Calculated properties

With B2GP-PLYP-D3(BJ)//ωB97X-D3(BJ), we obtain for the gas-phase ion-pair formation e⁻ + Hf(OMe)4(PH3) → Hf(OMe)3(PH3)⁺ + OCH3⁻ + e⁻ (remark: not checked against measurements) a thermochemical threshold energy at 0 K of 7.95 eV. With PBE0-D3(BJ)//ωB97X-D3(BJ), we obtain for the gas-phase EI fragmentation HfOCl$_2$ + e⁻ → [HfOCl]⁺ + Cl + 2e⁻ (remark: not checked against measurements) a thermochemical threshold energy at 0 K of 12.58 eV.